First-principles data

1. amorphous HfO2 with 6.7 OH per nm², surface Hf atom (bonded to 6 O, and to F of the adsorbate; 3.1 Å below the adsorbate-free surface's top heavy atom) beside intact adsorbed CF2, coverage 0.84 per nm²: HSE06 ΔSCF on r2SCAN+rVV10 geometries (remark: its lab check passed, but had no case like this; one small patch, and a learned potential made the glass; partly dissociated, with a bond stretched by over 18%; its calibration, in a metal, may not carry over; at best metastable, as a reacted form is lower; a bond of the surface opens; less sure for a transition metal in a compound) Hf 4f7/2 BE (vs. E_vac of the adsorbate-free surface, one-point calibration to experiment) 20.97 eV